rhombohedral CdCsP$_3$O$_6$ (R3) was studied in GGA-PBEsol, where its Debye temperature Θ$_D$ from the average sound velocity equals 294.6 K.

ZrNb2MoC4 (R-3m) was studied in PET-OMAD-S (machine-learned potential), where its minimum optical phonon frequency ω$_{min}$ at the Γ point (imaginary modes negative) equals 105.3 cm^-1.

Within r²SCAN, rhombohedral BeMgLi$_2$N$_2$ (R3m) is found to have a heat of formation of -0.79 eV/atom.

Within GGA-PBEsol, a 2D sheet of SnZrS$_2$Se$_2$ (+1% biaxial strain in its plane) (remark: doubtful) is found to have a work function φ of 6.13 eV.

Cs2SrCdSb2 (P-4m2) was studied in r²SCAN, where its heat of formation equals -0.78 eV/atom.

AuBe5-type Ni$_5$U (+4.5% biaxial strain in the (111) plane) was studied in r²SCAN, where its lattice parameter a equals 6.817 angstrom, its ρ$_{calc}$ equals 11.20 g/cc, its mean NN distance equals 2.467 angstrom, its smallest first-neighbour distance of uranium equals 2.734 angstrom, its maximum distance from U to its first-shell neighbors equals 3.021 angstrom and its out-of-plane strain ε$_⊥$ for the (111) orientation equals -3.817 %. In experiments on unstrained Ni5U (F-43m), the density is 11.3 g/cm³. In experiments on unstrained Ni5U (PdBe5 type, F-43m), a = 6.783 Å.

hexagonal moly disulfide (P-6m2) was studied in rev-vdW-DF2, where its median photon energy of the optical transitions equals 3.885 eV.

orthorhombic Nb$_2$TaTi$_3$GeSi$_2$ (Amm2) was studied in DFT-LDA, where its electronic density of states near the Fermi level (within about 0.2 eV) equals 0.833 states/eV per atom.

Within DD-RSH-CAM, rhombohedral ScY$_3$O$_6$ (R-3) (at 8 GPa) is found to have a calculated energy band gap of 7.73 eV.

Within rev-vdW-DF2, monoclinic Sn$_3$TiS$_6$Se$_2$ (C2) (+1.6% biaxial strain in the (100) plane, other dimensions held) is found to have a calculated energy band gap of 0.22 eV.

triclinic C$_6$H$_3$F$_5$O$_3$Se (P-1) was studied in MACE-MPA-0+D3(BJ) (machine-learned potential) (remark: without LO-TO splitting), where its highest Γ-point phonon frequency equals 3148 cm^-1.

8H-carborundum was studied in DFT-LDA, where its median photon energy of the optical transitions equals 7.280 eV.

hexagonal TiHfAsP (P6$_3$mc) was studied in PBEsol+DMFT, where its largest local d moment surviving at long times in the paramagnet equals 0.109 μB, its maximum instantaneous local moment of a d shell equals 1.613 μB and its mass enhancement m*/m equals 1.121.

Within r²SCAN, CoAl4Ni2Cu (P4mm) is found to have an electronic density of states near the Fermi level (within about 0.2 eV) of 0.292 states/eV per atom, a spin polarization near the Fermi level of 12.05 %, a G$_{VRH}$ of 88.28 GPa, a Young's modulus (Voigt–Reuss–Hill average) of 224.8 GPa, an elastic stiffness coefficient c$_{11}$ of 231.8 GPa and an elastic stiffness coefficient c$_{12}$ of 137.7 GPa.

trigonal Mo$_2$HfSi$_2$C$_5$ (P3m1) was studied in DFT-LDA (remark: doubtful: it includes the strain energy of another functional's geometry), where its heat of formation equals 0.11 eV/atom.

orthorhombic NbCs$_3$O$_2$S$_2$ (Imm2) was studied in DFT-LDA (remark: doubtful: it includes the strain energy of another functional's geometry), where its heat of formation equals -1.83 eV/atom.

CrV2ZnN (P4/mmm) was studied in PBEsol+SOC (remark: doubtful), where its net spin moment equals 0.08 Bohr magnetons per atom.

Within r2SCAN50, CsCl-type calcium monotelluride (at 0.5 GPa) is found to have a calculated minimum direct band gap of 2.459 eV.

triclinic AgScLu$_2$O$_6$ (P-1) was studied in r²SCAN, where its threshold energy for strong absorption (10 per micrometer) equals 1.859 eV, its reflectance at 589 nm equals 27.44 %, its real refractive index (589 nm) equals 2.963, its optical constant k at λ = 589 nm equals 0.792, its real refractive index (193 nm) equals 2.180 and its optical constant k at λ = 193 nm equals 0.635.

Within r2SCAN+D3(BJ), tetragonal carbon bisulfide (P4$_2$/mnm) (+1.5% biaxial strain in the (001) plane) (remark: doubtful) is found to have a harmonic average of the effective mass of holes over crystal directions of 1.426 m_0.

Within PET-MAD-S 1.6 (machine-learned potential), monoclinic Al$_2$Ga$_2$In$_2$PN$_5$ (C2) is found to have a volume per atom of 13.6 Å³/atom.

MgHg3Se4 (C2/m) was studied in PET-OMAD-S (machine-learned potential), where its heat of formation equals -0.37 eV/atom.

Within DFT-LDA, tetragonal SrBaO$_2$ (P4/mmm) is found to have an elastic stiffness coefficient c$_{33}$ of 176.6 GPa, an elastic stiffness coefficient c$_{44}$ of 42.25 GPa, a Poisson's ratio (Voigt–Reuss–Hill average) of 0.279, an aggregate compressional wave velocity V$_P$ of 5.208 km s⁻¹, a speed of sound (shear waves, polycrystal) of 2.883 km s⁻¹ and a Debye temperature Θ$_D$ from the average sound velocity of 362.4 K.

TeS3O8 (C2) was studied in RS-DDH, where its calculated minimum direct band gap equals 4.886 eV.